DFT results

orthorhombic YNi2In in Pmma
functional: revTPSS
ΔE_f: -0.46 eV atom⁻¹

orthorhombic CaCoRu2B2 in Cmmm
functional: r²SCAN
ΔE_f: -0.29 eV atom⁻¹

rhombohedral ZnIn2SnO6 in R3
functional: r2SCAN+rVV10
ΔE_f: -1.84 eV atom⁻¹

orthorhombic TiMo3Mn2B4 in Amm2
functional: r²SCAN
ΔE_f: -0.57 eV atom⁻¹

rhombohedral ScGa3S6 in R3
functional: r²SCAN
ΔE_f: -0.98 eV atom⁻¹

monoclinic Cu4ZrSe4 in P2/m
functional: r²SCAN
ΔE_f: -0.59 eV atom⁻¹

Y2TeSe in R3m
functional: r²SCAN
ΔE_f: -1.81 eV atom⁻¹

Y5S7 in C2/m
functional: r²SCAN
ΔE_f: -2.40 eV atom⁻¹